Na3AcBi2Se4S2 (C2/m) / r2SCAN / density: 5.59 g/cc / energy above the convex hull of competing phases: 25 meV/atom / cohesive energy E_c: 3.53 eV atom⁻¹
orthorhombic MgWMo2Se6 (Cmcm) / r2SCAN+rVV10 / maximum on-site magnetic moment: 1.76 Bohr magnetons / saturation magnetisation μ_0M_s: 0.00 T / energetic preference for ferromagnetism over the lowest-lying alternative ordering: -211 meV per magnetic atom
orthorhombic Au4MoTe4 (Pca2_1) / r2SCAN+rVV10 / V/N: 26.6 Å3/atom
trigonal Bi2SnO6 (P-31c) / r2SCAN / E_form: -1.31 eV atom⁻¹
cubic NbBe12 (Fm-3c) / r2SCAN / E_form: -0.06 eV atom⁻¹; vs experimental value: NbBe12 (I4/mmm): formation enthalpy -29.8 kcal/mol, or -0.0994 eV/atom (298 K)
NiAlTaO5 (Cmc21) / the learned potential PET-OMATPES, at its own relaxed structure and not DFT's / mean atomic volume of the MLFF-optimized structure: 11.28 Å3/atom / E_f (MLIP energies, MLIP-relaxed geometries): -2.580 eV atom⁻¹ / energy relative to competing phases from a machine-learning potential at its own optimized geometries: 108 meV/atom
cubic Mn7ScS8 (Fm-3m) / r2SCAN / E_form: -1.19 eV atom⁻¹
hexagonal CoIr2 (P6_3mc) / r2SCAN / E_form: 0.05 eV atom⁻¹